- pristine p(2×2)-reconstructed Si(100) with buckled dimers, surface Si atom (bonded to 3 Si, and to O of the adsorbate; 0.4 Å below the adsorbate-free surface's top heavy atom; one of 2 alike) beside intact adsorbed SO2, adsorption density 0.85 nm⁻²: r²SCAN+rVV10 shortest bond length Si-Si 2.35 Å, longest bond length Si-Si 2.37 Å, bond length Si-O (to the adsorbate) 1.71 Å
- bare C54-phase TiSi₂(001), surface Si atom (bonded to 2 Si and 4 Ti, and to C of the adsorbate; 0.1 Å above the adsorbate-free surface's top heavy atom) beside intact adsorbed EtCOOH, adsorption density 0.64 nm⁻²: r²SCAN+rVV10 (remark: the thin slab distorts; the surface is metastable, as it has a lower form; a bond of the surface opens) shortest bond length Si-Si 2.50 Å, longest bond length Si-Si 2.56 Å, shortest bond length Si-Ti 2.62 Å, longest bond length Si-Ti 2.89 Å, bond length Si-C (to the adsorbate) 1.99 Å